## (001)-oriented Nb₃InLiCl₉ surface in P1̄, In-terminated, with Cl beneath
r²SCAN results
outer atoms move out from slab middle (In): -0.49 Å

## Al₄P₆S₁₈ in C2, V_Al center, 2a position (0, 0.35, 0), optimal growth conditions for forming this defect
r²SCAN+rVV10 with HSE06 band edges results
formation energy with Fermi level at valence band top (charge -2): 3.95 eV
formation energy with Fermi level at valence band top (charge -3): 5.44 eV

## MoMgBa₂O₆ in Fm3̄m, neutral V_Ba center, in the barium-rich limit
r²SCAN results
formation energy: 9.8 eV

## (0001)-oriented hexagonal BiNa₃ surface in P6₃/mmc, Na-terminated, with NaBi beneath, from the bulk band edges
r²SCAN+rVV10 results
electron affinity: 2.6 eV

## Mg₃B₂O₆ in Pnnm, V_B center, in the growth environment that most promotes this defect
r²SCAN with HSE06 band edges results
remark: further charges may be stable
formation energy with Fermi level in mid gap: 3.08 eV

## Ag2CuTaTe4 in P-42m, (110) surface, ending in half a plane of Ag2Te2 over CuTaTe2
r²SCAN+rVV10 results
tensile surface stress averaged over directions: 0.2 N/m

## Sc₄C₃ in I4̄3d, Hf_Sc center, in the growth environment that most promotes this defect
r²SCAN with HSE06 band edges results
remark: further charges may be stable
formation energy with Fermi level in mid gap: 0.87 eV

## Mn7Pd9 in I4/mmm, dilute Ga solute
r²SCAN results
remark: it replaces Mn; with a chemical potential of -0.88 eV for the replaced atom
heat of solution from its element: -1.50 eV

## α-quartz SiO2 in P3221, S on O's site next to Zr on Si's site
PBE0 results
binding energy (positive if they attract) (S_O(+1) + Zr_Si(0) → S_O–Zr_Si(+1)): 0.82 eV
binding energy (positive if they attract) (S_O(0) + Zr_Si(0) → S_O–Zr_Si(0)): 0.14 eV
binding energy (positive if they attract) (S_O(0) + Zr_Si(-1) → S_O–Zr_Si(-1)): 0.59 eV

## (010)-oriented Co(C₄H₆N₈)(N₃)₂ surface in P1̄, terminated by 2 N, with CH₂N (out of CH₂N₄) and N beneath, from the bulk band edges
r²SCAN+rVV10 results
ionization energy: 5.3 eV

## V₂O₅ in C2/m, Liᵢ center, at the chemical potentials of the host's decomposition phases
r²SCAN+rVV10 with HSE06 band edges results
remark: further charges may be stable
formation energy with Fermi level at valence band top (charge +1): -1.89 eV
formation energy with Fermi level at valence band top (charge 0): 0.78 eV

## PbBaSi₂O₆ in Cmcm, neutral V_Pb center, in the lead-rich limit
r²SCAN results
unrelaxed formation energy: 7.10 eV
change of net moment: 2 μB